Within r2SCAN+D3(BJ), Pt2SeS3 in P-3m1, trigonal is found to have an enthalpy of mixing ΔH_mix from the P-3m1 end members PtS2 and PtSe2 of 2.961 meV per atom.